Task: estimate the r2SCAN+rVV10 result for TlNiBr3 (space group P63/mmc).
Answer: net magnetization 0.00 μB/atom

Task: estimate the r2SCAN result for Mn5Rh7Te2 (space group R-3m).
Answer: net magnetization 1.86 μB/atom

Task: estimate the HSE06 result for LuAgHgF6 (space group P-6).
Answer: net magnetization 0.00 μB/atom

Q: What does r2SCAN+U give for serrabrancaite (MnPO4·H2O)?
A: The net magnetization is 0.00 μB/atom.

Q: What does HSE06 give for Li6BeF8 (space group Fm-3m)?
A: The net magnetization is 0.00 μB/atom.

Q: What does HSE06 give for AlSrBO4 (space group P63, hexagonal)?
A: The net magnetization is 0.00 μB/atom.

Task: estimate the r2SCAN result for Sn2Na5 (space group R-3m, rhombohedral).
Answer: net magnetization 0.00 μB/atom

Q: What does r2SCAN give for CuBaP (space group P63/mmc, hexagonal)?
A: The net magnetization is 0.00 μB/atom.

Q: What does r2SCAN give for Ni4Zr3Sb4 (space group P-43m, cubic)?
A: The net magnetization is 0.00 μB/atom.

Q: What does r2SCAN give for BaMg3Zn2 (space group P6/mmm)?
A: The net magnetization is 0.00 μB/atom.

Task: estimate the r2SCAN result for Na3MnCO3As (space group P21, monoclinic).
Answer: net magnetization 0.00 μB/atom

Q: What does r2SCAN+rVV10 give for EuSiF6 (space group R-3, rhombohedral) (remark: the magnetic order is undecided)?
A: The net magnetization is 0.88 μB/atom.

Task: estimate the PBE result for Th3C2N3 (space group Cm).
Answer: net magnetization 0.00 μB/atom

Task: estimate the r2SCAN+U result for U16O31 (space group I-43m) (remark: the magnetic order is undecided).
Answer: net magnetization 0.72 μB/atom

Task: estimate the r2SCAN result for FeMn2As (space group Cmcm, orthorhombic).
Answer: net magnetization 0.00 μB/atom

Q: What does r2SCAN give for Hf2GeSb3 (space group P-4m2, tetragonal)?
A: The net magnetization is 0.00 μB/atom.